rev-vdW-DF2 predicts that SnPtS4 (P2/m) has a bulk modulus of 44 GPa. MACE-MPA-0+D3(BJ) (machine-learned potential) predicts that YScGeSiO7 (P1) has a bulk modulus of 134 GPa. PBEsol gives NaLiNb2O6 (C2/c) a bulk modulus of 80 GPa. PBE+D3(BJ) predicts that Sn3ZnO4 (Amm2) has a bulk modulus of 35 GPa. PBEsol gives RuIrO4 (Cmmm) a bulk modulus of 294 GPa. SevenNet-0 (machine-learned potential) gives InGa4AlSb6 (Pm) a bulk modulus of 41 GPa. PET-MAD-S 1.6 (machine-learned potential) gives Ga4As3N (P-43m) a bulk modulus of 82 GPa. PET-OMat-S (machine-learned potential) predicts that GeBi2Se2Te2 (R-3m) has a bulk modulus of 49 GPa. PBE predicts that InN (F-43m) has a bulk modulus of 121 GPa. Experiment gives InN (wurtzite, P63mc) a bulk modulus of 125.5 GPa (fitted with unusually high pressure derivative 12.7, angle-dispersive X-ray diffraction). MACE-MPA-0 (machine-learned potential) predicts that CaMgCr4O8 (F-43m) (remark: not the ground state) has a bulk modulus of 147 GPa. PBE gives CuAu-ordered Ga2AsP (P-4m2) a bulk modulus of 68 GPa. PET-OMat-S (machine-learned potential) predicts that Hf3ZrTi2N6 (Pm) has a bulk modulus of 248 GPa. LDA predicts that zinc blende CuCl has a bulk modulus of 71 GPa. Experiment gives it a bulk modulus of 39.3 GPa (sphalerite). PBE gives SnGe2Se2Te (P3m1) a bulk modulus of 33 GPa. MACE-MPA-0 (machine-learned potential) predicts that Mg4Zn3O7 (C2/m) has a bulk modulus of 161 GPa. SevenNet-0 (machine-learned potential) predicts that MnCu5 (P2/m) has a bulk modulus of 108 GPa. PBEsol predicts that MgO (Fm-3m) has a bulk modulus of 161 GPa. In the lab, MgO (Fm-3m) shows a bulk modulus of 160 GPa (periclase, isothermal). PET-MAD-S 1.6 (machine-learned potential) gives TaNb2Ge6 (C222) a bulk modulus of 139 GPa. SevenNet-l3i5 (machine-learned potential) gives SnGe4Te5 (Cm) a bulk modulus of 29 GPa. SevenNet-l3i5 (machine-learned potential) gives MgZnGeO4 (Imma) a bulk modulus of 161 GPa. PET-OMat-S (machine-learned potential) predicts that InAlPSb (Pm) has a bulk modulus of 53 GPa. MACE-MPA-0 (machine-learned potential) gives Al3In2Ga3N8 (P-4) a bulk modulus of 171 GPa. EAM (force field) gives Fe5Co4Ni (P4/mmm) a bulk modulus of 174 GPa. PET-OMAD-S+D3(BJ) (machine-learned potential) predicts that In3Ga5Te2Se2S4 (P3m1) has a bulk modulus of 39 GPa. MACE-MPA-0 (machine-learned potential) predicts that TiTaCoAl3 (Amm2) has a bulk modulus of 151 GPa. SevenNet-l3i5 (machine-learned potential) predicts that Ti3Sn2Sb2 (C2/m) has a bulk modulus of 65 GPa. PET-OMat-S (machine-learned potential) predicts that In2Al3As4Sb (R3m) has a bulk modulus of 54 GPa. MACE-MPA-0 (machine-learned potential) predicts that FeNi2 (Pmmm) has a bulk modulus of 190 GPa. EAM (force field) predicts that Ag3Pt (Pm-3m) has a bulk modulus of 141 GPa. PET-OMAD-S (machine-learned potential) predicts that LaY3Al8 (P-4m2) has a bulk modulus of 72 GPa. SevenNet-0 (machine-learned potential) predicts that ScZnAlO4 (R3m) has a bulk modulus of 166 GPa. PET-OMat-S+D3(BJ) (machine-learned potential) gives In4AlP4As (Cm) a bulk modulus of 66 GPa.